We ran vdW-DF3-opt2 on Cs4TlI4Cl (#79) (+1.6% uniaxial strain along [100]) and found that its theoretical direct band gap is 3.642 eV.